HSE gives the (110) surface plane of Pt4PdNi5 (space group No. 123) (7.6 Å film) (remark: doubtful: the run may have ended in a false, metastable or unconverged electronic or spin state) a work function Φ of 4.71 eV.
GGA-PBEsol gives the (110) surface plane of Ca3Ir2B (space group No. 15) (12.2 Å film) a work function Φ of 2.97 eV.
r²SCAN+SOC predicts that the (100) surface plane of SrCaSi4 (space group No. 119) (10.8 Å film) has a work function Φ of 3.29 eV.
HSE gives a (10-11) film of PtAg2 (about 11 Å thick ({511} on the underlying cubic axes), with Pd for the outermost Ag) a work function Φ of 5.03 eV.
GGA-PBEsol predicts that the (110) surface plane of Ta3VW4 (space group No. 123) (9.0 Å film) has a work function Φ of 4.81 eV.
MS0 gives a (110) thin film of YSc2Cu (about 8 Å thick (on the ordered crystal's own axes), with Hf for the outermost Sc) (remark: doubtful) a work function Φ of 3.56 eV.
vdW-DF-C09 gives a freestanding sheet of Mo2ReS5Te (space group No. 8) (1 layer) (remark: doubtful) a work function Φ of 4.79 eV.
GGA-PBEsol gives a (001) thin film of HfTi2Sb (about 8 Å thick (on the ordered crystal's own axes)) a work function Φ of 4.03 eV.
r²SCAN gives the (100) surface of EuCuOSe (space group P4/nmm) (7.8 Å film) a work function Φ of 4.54 eV.
GGA-PBEsol predicts that the (110) surface of Ag2Cu (space group P4/nmm) (8.0 Å film) has a work function Φ of 4.55 eV.
r²SCAN+D3(BJ) gives the (11-20) surface of MgSc2O (space group R3m) (8.0 Å film) a work function Φ of 3.26 eV.
r²SCAN predicts that the (11-20) surface plane of Mg2Au4AgAl (space group No. 166) (6.8 Å film) (remark: doubtful) has a work function Φ of 4.34 eV.
r²SCAN predicts that the (101) surface of NaFeP (space group P4/nmm) (9.8 Å film) (remark: doubtful) has a work function Φ of 3.79 eV.
r²SCAN+rVV10 gives the (100) surface plane of Ca6ZnAl (space group No. 139) (7.9 Å film) a work function Φ of 3.04 eV.
LDA gives the (10-10) surface plane of SrIrZn2 (space group No. 166) (9.9 Å film) a work function Φ of 2.67 eV.
r²SCAN gives the (100) surface of Nb4N5 (space group I4/m) (10.2 Å film) a work function Φ of 3.00 eV.
GGA-PBEsol gives the (10-10) surface of TiMnGaC (space group P63mc) (10.2 Å film) a work function Φ of 4.08 eV.
GGA-PBEsol gives a (11-20) thin film of lead telluride (about 11 Å thick, with Ge for the outermost Pb) a work function Φ of 4.60 eV.
SOGGA gives a Cl-on-Se substitution (next to 2 Pt and 1 Ta) in a sheet of TaPtS2Se2 (12.5% Cl) a work function Φ of 4.93 eV.
optPBE-vdW predicts that the (001) surface of Ti5Ir6Zn (space group Immm) (18.5 Å film) has a work function Φ of 4.69 eV.
HSE predicts that the (110) surface of RhSn4 (space group I41/acd) (4.4 Å film) has a work function Φ of 4.43 eV.
GGA-PBEsol gives the (100) surface of Mg7In2Ga2 (space group C2/m) (3.4 Å film) a work function Φ of 3.52 eV.
HSE12 gives the (100) surface plane of Au4Ag5In (space group No. 12) (7.2 Å film) a work function Φ of 4.23 eV.
r²SCAN gives the (110) surface of MnFe3PtPd (space group Pmm2) (4.3 Å film) a work function Φ of 4.57 eV.
r²SCAN gives the (11-20) surface of V4InGaC2 (space group P-6m2) (4.4 Å film) a work function Φ of 4.21 eV.
HSE gives a (001) film of Ti5Ru6As (about 13 Å thick (on the ordered crystal's own axes)) a work function Φ of 4.68 eV.
WC gives the (0001) surface of Ni3Sn-type La3Al (space group P63/mmc) (5.4 Å film) a work function Φ of 2.41 eV.
HSE predicts that the (100) surface plane of NbWMo (space group No. 107) (11.1 Å film) has a work function Φ of 4.03 eV.
v2-sregTM gives the (100) surface of PtAl3 (space group Pnma) (10.2 Å film) a work function Φ of 4.29 eV.
OFR2 gives the (100) surface plane of MoRuGe4 (space group No. 11) (18.9 Å film) a work function Φ of 4.56 eV.
HSEsol predicts that an As-on-Se substitution (next to 1 Nb and 2 Zr) in a sheet of Zr2NbSe6 (1 in 18) has a work function Φ of 5.23 eV.
r²SCAN gives a (010) film of WIrCo2 (about 9 Å thick ({10-10} on the underlying hexagonal axes), with Rh for the outermost Ir) (remark: doubtful) a work function Φ of 4.84 eV.